Calculations on neutral Vac_Ti in TiNiSi (P-62m) (27-atom simulation cell) with HSEsol yield an electronic DOS in a window of about ±0.4 eV centered on the Fermi energy of 0.422 states/eV per atom.
With vdW-DF2, we obtain for a nanosheet of YbOBr (P4/nmm) (thickness of 3 layers) an energy of cleavage of 0.24 J m-2.
With DFT-PBEsol, we obtain for the (010) face of V6Mo2Mn (C2/m) (6.4-Å-thick slab) an electronic DOS in a window of about ±0.2 eV centered on the Fermi energy of 1.240 states/eV per atom.
With DFT-HSE06, we obtain for Sb_Se in SrLaAgSeTe2 (Cmcm) (site fraction 1/6) a computed largest spacing between adjacent energy levels near the Fermi level of 1.240 eV and a computed gap between the highest occupied and lowest unoccupied levels of 0.000 eV.
Calculations on a neutral I interstitial in TlMnAsI6 (P312) (27-atom cell) with DFT-PBEsol yield a maximum host-atom displacement Δr_max of 2.141 Å.
Calculations on Ta5Ti3C8 (C2/m) with vdW-DF3-opt1 yield an electronic DOS in a window of about ±0.4 eV centered on the Fermi energy of 0.313 states/eV per atom.
With r2SCAN+rVV10, we obtain for FePt5 (P-62m) an electronic DOS in a window of about ±0.2 eV centered on the Fermi energy of 0.727 states/eV per atom, a DOS spin polarization near E_F of -27.05 % and a highest spin magnetic moment among all atomic sites of 3.542 μB.
With PET-OMAD-S (machine-learned potential), we obtain for CdHgZn2S4 (I-4) a ΔH_f of -0.61 eV atom⁻¹.